Relaxed structures from a DFT study of Ga on Hf's site near the interface of amorphous HfO2 on amorphous InGaZnO4

They can include metastable forms and reference structures, such as a clean host or a free molecule. Learned potentials proposed many of the starting structures, and made any amorphous part.

A periodic cell (Ga21Hf39In20O160Zn20, charge +1), relaxed in r2SCAN:
260
Lattice="11 0 0 0 11 0 0 0 26.3517" pbc="T T T"
O 7.892 0.946 0.05
O 6.074 8.347 0.088
In 1.728 9.211 0.238
O 4.422 5.621 0.391
O 5.134 0.065 0.467
O 3.47 8.194 0.62
Ga 0.854 4.277 0.703
O 10.273 5.471 0.728
In 9.505 2.113 0.919
Zn 5.184 1.984 1.019
O 0.218 7.822 1.062
O 7.657 9.719 1.486
Zn 6.977 7.49 1.624
O 7.169 5.41 1.689
In 4.821 9.525 1.797
In 9.702 9.457 1.839
O 0.729 10.204 1.825
In 1.847 0.979 1.897
O 1.824 5.328 1.942
Zn 7.249 0.532 2.044
O 0.712 2.788 1.965
In 3.669 6.533 2.148
O 3.608 2.116 2.192
Ga 8.996 5.465 2.187
O 6.606 2.383 2.332
O 8.794 7.409 2.299
Ga 0.695 6.746 2.496
O 9.226 0.826 2.66
O 9.206 3.629 2.651
O 5.346 7.718 2.779
O 3.183 10.409 2.81
Zn 2.949 3.735 2.925
Zn 6.197 4.176 2.932
O 2.029 7.807 3.094
O 5.837 10.819 3.38
O 4.493 4.868 3.454
O 10.465 5.884 3.583
Ga 1.611 9.579 3.586
Zn 4.212 0.891 3.705
Zn 8.118 2.4 3.842
In 0.085 3.797 3.786
O 10.335 9.241 3.916
O 1.203 0.578 4.071
O 7.642 5.972 4.542
In 9.106 7.565 4.516
In 10.17 0.337 4.59
O 1.975 3.998 4.583
In 5.765 7.174 4.767
Ga 6.816 10.367 4.85
O 6.743 3.265 5.006
O 3.655 6.811 4.978
O 7.278 8.638 4.968
O 8.149 0.67 5.228
O 10.2 2.604 5.208
O 3.718 1.709 5.373
O 2.057 9.415 5.437
In 3.617 4.808 5.58
Ga 7.242 4.792 5.898
In 1.998 0.61 6.088
Zn 5.402 2.148 6.066
Ga 2.99 8.005 6.161
O 5.95 0.084 6.329
O 5.619 5.586 6.336
O 9.912 7.498 6.463
O 10.947 10.735 6.493
O 4.751 8.464 6.733
Zn 0.37 8.793 6.783
Ga 10.626 3.052 6.95
Ga 7.72 0.983 7.087
O 0.054 4.765 7.449
O 8.313 4.896 7.402
O 1.798 7.44 7.425
Ga 4.857 10.141 7.488
O 0.988 1.919 7.618
O 3.248 4.51 7.606
Ga 9.743 6.097 7.598
O 6.45 2.26 7.698
Zn 5.55 6.953 7.746
O 3.118 10.722 7.707
O 9.175 2.173 7.769
Zn 1.711 5.624 8.132
O 8.443 10.594 8.06
In 10.381 0.397 8.447
O 7.185 7.288 8.706
O 0.571 9.55 8.84
In 7.793 3.471 8.938
O 5.728 10.43 9.057
Zn 2.009 2.292 9.178
Ga 4.181 4.549 9.289
O 4.499 6.446 9.284
O 10.242 6.688 9.337
In 7.546 9.214 9.281
Ga 2.349 10.017 9.267
Zn 5.493 1.416 9.452
O 3.923 2.695 9.56
O 6.092 4.492 10.046
O 3.624 8.914 9.983
O 2.366 5.431 10.145
Ga 10.877 8.352 10.082
O 2.14 0.489 10.298
O 7.167 1.978 10.296
O 10.084 0.951 10.411
O 8.974 3.995 10.633
In 6.322 6.616 10.574
Ga 3.133 7.166 10.561
O 9.26 9.059 10.622
Ga 9.604 5.719 10.793
O 1.353 2.786 10.972
O 1.368 7.943 11.097
O 6.469 8.807 11.113
Ga 4.894 9.877 11.08
O 5.049 0.698 11.312
In 8.315 0.696 11.393
Zn 0.632 0.67 11.574
In 3.386 1.87 11.585
O 8.171 6.474 11.642
Zn 6.78 3.406 11.714
Ga 1.684 4.445 11.679
O 10.955 5.242 11.948
O 4.535 6.772 11.905
O 3.498 3.953 12.157
In 9.835 3.306 12.521
In 8.566 8.49 12.576
O 0.271 10.017 12.598
O 4.174 9.441 12.744
O 7.922 2.227 12.921
Ga 4.473 5.247 12.911
Ga 1.032 8.386 12.981
O 8.133 10.562 13.08
O 10.778 1.629 13.225
O 6.215 4.591 13.205
O 2.667 1.081 13.365
O 10.369 7.537 13.412
Zn 5.474 8.255 13.408
O 1.971 6.743 13.472
O 1.175 3.993 13.614
Zn 7.771 5.857 13.761
O 7.178 7.66 13.839
Zn 10.245 10.793 13.972
O 9.351 4.666 14.085
Zn 3.3 10.369 14.146
Hf 0.192 5.781 14.186
Hf 1.444 2.194 14.481
Hf 7.454 1.071 14.676
O 4.236 5.553 14.737
O 1.851 8.93 14.744
O 5.688 2.362 15.093
Hf 2.972 7.181 15.257
O 4.678 8.269 15.251
Hf 5.683 4.327 15.432
O 9.004 0.002 15.462
O 0.697 0.425 15.553
O 6.086 10.937 15.69
O 8.446 2.469 15.801
O 2.89 2.695 15.866
O 7.328 5.337 15.867
O 1.614 5.723 15.868
O 0.123 2.922 15.955
O 10.177 6.083 16.001
O 3.407 10.778 16.066
Hf 9.173 4.366 16.331
Hf 4.53 1.359 16.52
Hf 10.057 1.288 16.632
O 7.533 8.374 16.738
Hf 5.767 9.148 16.689
Hf 1.335 9.816 16.685
O 2.425 7.913 17.128
O 10.839 8.366 17.081
O 5.341 4.302 17.354
Hf 1.773 3.426 17.501
Hf 0.621 6.517 17.495
O 10.865 4.38 17.75
O 5.114 7.456 17.845
O 10.468 10.701 17.85
Hf 9.028 8.956 17.95
O 5.857 1.497 18.039
Hf 6.7 6.17 18.14
O 8.296 4.688 18.179
O 3.491 2.334 18.282
O 2.267 10.299 18.342
O 9.405 2.125 18.382
O 5.112 9.94 18.528
O 1.071 1.963 18.586
O 2.082 5.232 18.58
O 7.983 10.579 18.57
O 8.106 7.368 19.006
Hf 3.528 8.522 18.983
Hf 5.257 3.235 19.155
O 10.501 6.162 19.338
Hf 9.81 3.937 19.419
Hf 2.573 0.879 19.643
O 1.617 7.803 19.619
Hf 6.302 0.226 19.745
Hf 9.617 0.525 19.669
O 5.828 5.348 19.685
O 9.979 8.991 19.888
O 6.909 2.575 20.158
O 4.596 1.27 20.374
Hf 1.315 5.828 20.413
Ga 9.355 7.205 20.485
O 0.46 0.25 20.615
O 4.223 7.58 20.61
O 2.979 9.935 20.6
O 0.477 4.016 20.701
O 4.176 3.797 20.771
O 9.582 2.356 20.891
O 8.102 0.193 20.983
O 8.806 5.096 21.014
Hf 0.807 9.158 21.042
O 2.289 1.98 21.378
O 6.029 9.825 21.395
Hf 4.659 5.677 21.537
O 0.159 7.101 21.711
Hf 7.593 3.381 21.843
O 8.161 7.71 21.823
Hf 0.396 2.21 21.866
O 2.549 5.911 21.966
O 6.495 5.075 22.235
Hf 4.204 9.187 22.203
Hf 4.134 2.29 22.305
Hf 7.964 9.686 22.356
O 8.979 5.144 22.475
O 10.144 9.557 22.504
O 2.108 8.683 22.583
O 4.064 0.179 22.812
O 6.178 2.359 22.881
O 5.129 7.284 22.994
O 4.139 4.232 23.192
O 0.627 0.742 23.43
Hf 7.239 6.634 23.361
Hf 1.536 6.946 23.415
O 8.682 2.733 23.469
O 0.424 3.303 23.529
O 7.198 8.644 24.02
O 8.517 10.912 24.027
O 3.277 2.049 24.3
O 4.028 9.184 24.439
Hf 10.417 10.334 24.354
Hf 9.723 4.254 24.451
O 0.152 5.894 24.525
O 6.126 0.243 24.578
Hf 7.217 1.974 24.715
O 2.988 6.294 24.666
Hf 4.128 0.155 24.848
O 8.634 6.143 24.828
O 5.98 5.82 24.855
O 0.625 8.519 24.857
Hf 1.218 1.939 24.993
Hf 3.942 4.3 25.146
Hf 4.648 7.353 25.253
O 5.554 3.02 25.724
Hf 7.307 9.917 25.723
O 8.242 3.545 25.79
Hf 10.178 7.156 25.765
O 9.289 9.073 25.843
O 10.789 0.695 25.909
O 10.75 3.209 25.905
O 2.23 3.624 25.988
O 2.369 0.276 26.077
Zn 6.764 4.765 26.273

A periodic cell (Ga21Hf39In20O160Zn20, charge -1), relaxed in r2SCAN:
260
Lattice="11 0 0 0 11 0 0 0 26.3517" pbc="T T T"
O 6.063 8.312 0.031
O 7.918 0.898 0.079
In 1.729 9.26 0.224
O 4.388 5.666 0.431
O 5.17 0.06 0.494
O 3.446 8.221 0.677
Ga 0.943 4.259 0.761
O 10.398 5.487 0.834
In 9.531 2.075 0.897
Zn 5.245 1.99 1.014
O 0.223 7.892 1.115
Zn 7.008 7.419 1.517
O 7.614 9.66 1.513
O 7.205 5.339 1.655
In 4.872 9.507 1.805
In 9.707 9.505 1.834
In 1.927 0.988 1.919
O 0.778 10.238 1.854
Zn 7.264 0.503 2.031
O 1.864 5.342 2.009
O 0.872 2.824 2.077
O 3.697 2.107 2.237
Ga 9.022 5.436 2.192
In 3.66 6.551 2.196
O 8.806 7.372 2.281
O 6.66 2.36 2.369
Ga 0.679 6.742 2.487
O 9.271 0.765 2.621
O 9.262 3.593 2.645
O 5.398 7.686 2.748
O 3.236 10.391 2.848
Zn 6.183 4.163 2.866
Zn 2.95 3.707 2.955
O 2.007 7.79 3.155
O 5.874 10.801 3.398
O 4.516 4.85 3.477
O 10.475 5.885 3.626
Ga 1.641 9.58 3.575
Zn 4.267 0.875 3.726
Zn 8.126 2.415 3.836
In 0.12 3.821 3.818
O 10.324 9.254 3.911
O 1.231 0.589 4.084
O 7.669 5.963 4.526
In 9.128 7.564 4.487
In 10.193 0.347 4.567
O 2.005 4.001 4.642
In 5.815 7.168 4.73
Ga 6.854 10.362 4.861
O 6.769 3.261 5.031
O 3.71 6.838 4.96
O 7.308 8.632 4.999
O 8.171 0.687 5.212
O 10.212 2.611 5.208
O 3.739 1.702 5.381
O 2.063 9.428 5.443
In 3.661 4.83 5.571
Ga 7.262 4.798 5.89
In 2.008 0.629 6.08
Zn 5.412 2.174 6.059
Ga 3.016 8.021 6.139
O 5.974 0.1 6.326
O 5.648 5.607 6.332
O 9.93 7.51 6.444
O 10.953 10.742 6.473
O 4.754 8.505 6.738
Zn 0.393 8.798 6.747
Ga 10.632 3.064 6.946
Ga 7.717 1.014 7.071
O 0.065 4.777 7.439
O 8.33 4.919 7.393
O 1.819 7.439 7.392
Ga 4.86 10.181 7.485
O 0.992 1.93 7.606
O 3.273 4.518 7.59
Ga 9.759 6.118 7.584
O 6.446 2.287 7.692
Zn 5.565 6.989 7.721
O 3.123 10.764 7.709
O 9.172 2.194 7.754
O 8.431 10.609 8.028
Zn 1.728 5.63 8.103
In 10.376 0.396 8.404
O 7.191 7.32 8.687
O 0.581 9.56 8.813
In 7.792 3.5 8.921
O 5.721 10.485 9.057
Zn 2.015 2.314 9.161
O 4.493 6.487 9.249
Ga 4.187 4.582 9.27
O 10.242 6.71 9.319
In 7.529 9.248 9.269
Ga 2.347 10.046 9.258
Zn 5.466 1.458 9.459
O 3.913 2.734 9.577
O 6.085 4.53 10.008
O 3.623 8.956 9.982
O 2.373 5.457 10.105
Ga 10.873 8.375 10.062
O 2.131 0.514 10.293
O 7.154 2.01 10.267
O 10.084 0.955 10.35
Ga 3.125 7.199 10.529
O 8.99 4.018 10.603
In 6.301 6.656 10.554
O 9.249 9.074 10.582
Ga 9.595 5.747 10.778
O 1.334 2.827 10.927
O 1.37 7.97 11.065
O 6.43 8.82 11.074
Ga 4.882 9.919 11.092
O 5.008 0.749 11.321
In 8.334 0.744 11.358
Zn 0.618 0.662 11.54
In 3.336 1.911 11.618
Ga 1.664 4.479 11.636
O 8.155 6.507 11.608
Zn 6.752 3.42 11.681
O 10.975 5.3 11.903
O 4.51 6.818 11.868
O 3.442 4 12.172
In 9.849 3.317 12.497
In 8.566 8.528 12.547
O 0.205 9.992 12.537
O 4.165 9.511 12.768
O 7.892 2.253 12.879
Ga 4.415 5.319 12.894
O 7.935 10.558 12.95
Ga 1.024 8.396 12.963
O 10.742 1.586 13.099
O 6.15 4.601 13.132
O 2.56 1.126 13.375
O 1.993 6.774 13.432
O 10.356 7.552 13.375
Zn 5.481 8.364 13.456
O 1.082 3.967 13.599
Zn 7.718 5.887 13.698
O 7.17 7.705 13.808
O 9.306 4.715 13.966
Zn 10.258 10.803 13.951
Hf 0.207 5.805 14.146
Zn 3.225 10.416 14.162
Hf 7.284 1.027 14.565
Hf 1.323 2.191 14.554
O 4.246 5.591 14.728
O 1.805 8.95 14.73
O 5.447 2.28 14.974
Hf 5.631 4.243 15.322
Hf 2.966 7.249 15.264
O 4.679 8.348 15.28
O 8.844 10.935 15.292
O 0.564 0.396 15.508
O 10.653 2.784 15.64
O 7.261 5.315 15.696
O 5.997 10.907 15.714
O 8.116 2.405 15.76
O 1.641 5.778 15.787
O 10.177 6.03 15.926
O 2.69 2.713 15.98
Hf 9.194 4.259 16.138
O 3.26 10.857 16.068
Hf 9.806 1.182 16.538
Hf 4.488 1.327 16.561
O 7.509 8.099 16.803
Hf 5.831 9.113 16.757
Hf 1.26 9.839 16.752
O 2.387 7.957 17.134
O 10.784 8.315 17.145
O 5.335 4.258 17.253
O 0.017 4.229 17.537
Hf 0.608 6.451 17.454
Hf 6.753 6.169 17.719
Hf 1.94 3.475 17.766
O 5.072 7.416 17.77
O 10.511 10.713 17.772
O 8.374 4.662 17.906
O 5.908 1.482 18.034
Hf 9.034 8.754 18.175
O 9.367 2.047 18.306
O 3.581 2.281 18.344
O 2.24 10.333 18.381
O 5.091 9.925 18.513
O 7.95 10.438 18.471
O 2.146 5.301 18.65
O 1.13 2.077 18.869
O 7.944 7.234 19.045
Hf 3.507 8.515 19.012
Hf 5.421 3.248 19.147
O 10.552 6.056 19.143
Hf 9.873 3.892 19.27
O 6.121 5.351 19.468
Hf 9.718 0.448 19.65
O 1.591 7.859 19.683
Hf 6.365 0.237 19.752
Hf 2.635 0.849 19.752
O 9.957 9.257 19.907
O 6.937 2.481 20.218
O 4.651 1.257 20.426
Hf 1.113 5.919 20.464
O 8.655 4.749 20.59
Ga 7.56 6.216 20.553
O 4.249 7.537 20.621
O 3.098 9.931 20.603
O 0.533 0.25 20.703
O 4.322 3.848 20.737
O 0.445 4.042 20.748
O 9.654 2.287 20.808
O 8.146 0.123 20.924
Hf 0.691 9.102 21.099
O 6.05 9.803 21.382
O 2.371 2.02 21.462
Hf 4.508 5.703 21.646
Hf 7.851 3.367 21.846
O 0.203 7.142 21.823
O 7.891 7.556 21.815
Hf 0.433 2.222 21.858
O 6.486 5.302 21.997
O 2.474 5.894 22.004
Hf 4.206 9.208 22.245
Hf 4.245 2.307 22.31
Hf 7.992 9.535 22.262
O 2.131 8.72 22.604
O 10.105 9.495 22.558
O 4.144 0.197 22.843
O 6.315 2.465 22.947
O 5.037 7.332 23.119
O 4.165 4.24 23.197
O 8.543 5.012 23.184
O 8.972 2.519 23.37
Hf 1.493 7 23.448
O 0.653 0.748 23.465
O 0.536 3.322 23.562
Hf 7.221 6.578 23.581
O 7.333 8.65 24.026
O 8.509 10.949 24.018
O 3.352 2.07 24.317
Hf 9.823 4.188 24.421
Hf 10.411 10.367 24.372
O 10.998 5.962 24.51
O 3.956 9.226 24.533
O 6.157 0.219 24.593
Hf 7.425 1.83 24.594
O 2.913 6.272 24.712
O 5.846 5.694 24.839
Hf 4.173 0.187 24.888
O 0.619 8.566 24.88
Hf 1.285 1.946 25.019
Hf 4.037 4.271 25.184
Hf 4.539 7.34 25.296
O 8.395 6.415 25.371
O 8.328 3.436 25.704
Hf 7.322 9.885 25.732
O 5.605 3.027 25.777
O 10.827 0.693 25.93
Hf 10.137 7.177 25.863
O 9.34 9.187 25.922
O 10.851 3.179 26.009
O 2.412 0.334 26.125
O 2.322 3.603 26.055
Zn 6.915 4.724 26.188

A periodic cell (Ga21Hf39In20O160Zn20, charge -1), relaxed in r2SCAN:
260
Lattice="11 0 0 0 11 0 0 0 26.3517" pbc="T T T"
O 5.998 8.389 0.043
O 7.879 0.953 0.06
In 1.69 9.292 0.206
O 4.306 5.719 0.426
O 5.16 0.088 0.479
O 3.401 8.266 0.684
Ga 0.92 4.3 0.752
O 10.372 5.538 0.85
In 9.501 2.112 0.884
Zn 5.234 2.015 0.993
O 0.176 7.943 1.112
Zn 6.995 7.461 1.484
O 7.603 9.698 1.513
O 7.186 5.378 1.646
In 4.85 9.535 1.796
In 9.688 9.542 1.843
In 1.914 1.014 1.921
O 0.758 10.273 1.854
Zn 7.248 0.536 2.032
O 1.831 5.369 2.016
O 0.854 2.85 2.064
O 3.687 2.133 2.229
Ga 8.994 5.473 2.216
In 3.622 6.593 2.209
O 8.776 7.408 2.303
O 6.636 2.387 2.366
Ga 0.637 6.772 2.47
O 9.249 0.811 2.628
O 9.243 3.626 2.646
O 5.378 7.708 2.743
Zn 6.148 4.191 2.802
Zn 2.932 3.737 2.936
O 3.224 10.419 2.852
O 1.968 7.812 3.152
O 5.864 10.826 3.399
O 4.507 4.865 3.467
O 10.457 5.912 3.636
Ga 1.627 9.605 3.576
Zn 4.259 0.907 3.725
Zn 8.11 2.439 3.827
In 0.108 3.845 3.814
O 10.306 9.282 3.919
O 1.226 0.6 4.097
O 7.67 5.958 4.525
In 9.117 7.583 4.502
In 10.189 0.369 4.582
O 1.997 4.004 4.635
In 5.805 7.154 4.713
O 3.692 6.828 4.948
Ga 6.845 10.361 4.854
O 7.287 8.629 5.004
O 6.784 3.233 5.071
O 8.173 0.668 5.228
O 10.214 2.624 5.211
O 3.741 1.708 5.399
O 2.061 9.428 5.445
In 3.659 4.816 5.568
Ga 7.265 4.792 5.889
In 2.015 0.62 6.092
Zn 5.423 2.152 6.079
Ga 3.007 8.011 6.132
O 5.977 0.082 6.334
O 5.646 5.601 6.323
O 9.921 7.514 6.462
O 10.957 10.747 6.496
O 4.749 8.475 6.74
Zn 0.389 8.801 6.759
Ga 10.638 3.06 6.951
Ga 7.737 0.987 7.081
O 0.07 4.773 7.448
O 8.334 4.903 7.397
O 1.817 7.433 7.396
Ga 4.871 10.148 7.485
O 1 1.928 7.62
O 3.283 4.51 7.595
Ga 9.759 6.11 7.591
O 6.46 2.246 7.72
Zn 5.569 6.968 7.727
O 3.137 10.74 7.717
O 9.188 2.177 7.768
Zn 1.739 5.621 8.107
O 8.455 10.602 8.067
In 10.396 0.399 8.442
O 7.203 7.285 8.695
O 0.592 9.55 8.836
In 7.804 3.477 8.931
O 5.744 10.427 9.055
Zn 2.031 2.295 9.169
Ga 4.204 4.551 9.276
O 4.515 6.457 9.266
O 10.255 6.698 9.33
In 7.557 9.209 9.273
Ga 2.368 10.018 9.267
Zn 5.506 1.41 9.447
O 3.938 2.695 9.558
O 6.104 4.494 10.013
O 3.637 8.921 9.999
O 2.39 5.424 10.119
Ga 10.893 8.356 10.081
O 2.151 0.489 10.296
O 7.179 1.98 10.294
O 10.095 0.947 10.406
Ga 3.15 7.161 10.547
O 9.022 3.99 10.594
In 6.331 6.612 10.566
O 9.27 9.057 10.614
Ga 9.627 5.716 10.784
O 1.356 2.786 10.95
O 1.389 7.933 11.082
O 6.476 8.788 11.095
Ga 4.913 9.867 11.101
O 5.057 0.694 11.306
In 8.323 0.676 11.379
Zn 0.649 0.659 11.569
In 3.393 1.867 11.584
O 8.186 6.464 11.626
Zn 6.766 3.368 11.71
Ga 1.702 4.44 11.657
O 10.993 5.248 11.918
O 4.54 6.772 11.885
O 3.505 3.952 12.138
In 9.862 3.271 12.478
In 8.586 8.479 12.574
O 0.272 9.986 12.561
O 4.215 9.449 12.778
O 7.944 2.202 12.894
Ga 4.468 5.256 12.902
Ga 1.056 8.367 12.976
O 8.044 10.528 13.033
O 6.194 4.562 13.144
O 10.809 1.605 13.2
O 2.671 1.062 13.351
O 10.39 7.523 13.388
O 2.002 6.734 13.456
Zn 5.506 8.274 13.464
O 1.195 3.965 13.592
Zn 7.763 5.815 13.734
O 7.204 7.643 13.837
O 9.391 4.638 14.011
Zn 10.329 10.773 13.982
Hf 0.216 5.755 14.156
Zn 3.314 10.367 14.183
Hf 1.47 2.18 14.495
Hf 7.441 1.011 14.64
O 4.256 5.56 14.724
O 1.857 8.916 14.737
O 5.671 2.304 15.084
Hf 2.976 7.178 15.272
O 4.694 8.267 15.293
Hf 5.668 4.28 15.423
O 9.008 10.946 15.384
O 0.709 0.385 15.514
O 8.442 2.413 15.727
O 7.345 5.242 15.692
O 6.123 10.882 15.735
O 1.628 5.702 15.831
O 2.899 2.686 15.881
O 0.115 2.87 15.932
O 10.182 6.043 15.942
O 3.407 10.797 16.081
Hf 9.177 4.313 16.258
Hf 10.029 1.238 16.587
Hf 4.56 1.338 16.575
Hf 1.297 9.787 16.719
Hf 5.811 9.092 16.753
O 7.49 8.108 16.891
O 2.389 7.898 17.129
O 10.806 8.312 17.097
O 5.381 4.278 17.34
Hf 1.766 3.389 17.529
Hf 0.588 6.457 17.468
O 10.85 4.342 17.72
O 10.496 10.659 17.779
O 5.059 7.462 17.884
O 8.266 4.686 18.02
O 5.915 1.51 18.085
Hf 9.031 8.834 18.075
Hf 6.727 6.197 18.169
O 9.33 2.032 18.3
O 3.513 2.302 18.299
O 2.254 10.282 18.352
O 5.092 9.953 18.521
O 7.943 10.468 18.488
O 1.072 1.932 18.608
O 2.066 5.21 18.571
Hf 3.501 8.524 19.011
Hf 5.315 3.269 19.207
O 8.097 7.313 19.183
O 10.514 6.204 19.273
Hf 9.736 3.845 19.381
Hf 9.669 0.442 19.639
Hf 6.309 0.184 19.735
Hf 2.606 0.865 19.675
O 5.76 5.399 19.66
O 1.618 7.817 19.665
O 9.949 9.164 19.899
O 6.974 2.805 20.226
O 4.674 1.313 20.408
Hf 1.258 5.809 20.396
O 0.538 0.224 20.623
O 3.038 9.964 20.601
O 0.446 4.004 20.69
O 8.762 4.952 20.734
Ga 9.231 6.801 20.665
O 4.206 7.612 20.656
O 9.725 2.207 20.76
O 4.164 3.836 20.786
O 8.087 0.16 20.901
Hf 0.727 9.15 21.031
O 2.325 1.988 21.382
O 6.018 9.804 21.397
Hf 4.574 5.735 21.553
O 0.028 7.045 21.683
Hf 0.418 2.189 21.852
Hf 7.617 3.722 21.916
O 8.152 7.658 21.932
O 2.45 5.945 21.983
O 6.389 5.297 22.208
Hf 4.166 9.219 22.247
Hf 4.179 2.345 22.322
Hf 7.975 9.652 22.309
O 10.131 9.576 22.523
O 2.04 8.678 22.562
O 4.094 0.216 22.83
O 6.204 2.504 22.951
O 5.02 7.393 23.114
O 4.083 4.282 23.208
O 8.835 2.671 23.292
O 8.537 5.204 23.292
Hf 1.413 6.978 23.427
O 0.654 0.772 23.46
O 0.505 3.332 23.534
Hf 7.166 6.699 23.567
O 8.507 0.024 23.986
O 7.223 8.764 24.018
O 3.304 2.083 24.309
Hf 9.799 4.174 24.382
Hf 10.4 10.395 24.363
O 10.914 5.996 24.505
O 3.879 9.261 24.519
O 6.126 0.265 24.57
Hf 7.359 1.897 24.561
O 2.825 6.369 24.697
Hf 4.141 0.213 24.871
O 5.798 5.766 24.872
O 0.573 8.59 24.865
Hf 1.269 1.984 25.025
Hf 4.04 4.304 25.18
Hf 4.481 7.384 25.303
O 8.267 6.59 25.467
O 8.306 3.48 25.691
Hf 7.282 9.949 25.74
O 5.587 3.049 25.75
O 10.8 0.743 25.916
Hf 10.075 7.221 25.869
O 9.308 9.254 25.905
O 10.824 3.233 25.998
O 2.297 3.649 26.036
O 2.385 0.369 26.126
Zn 6.969 4.849 26.143
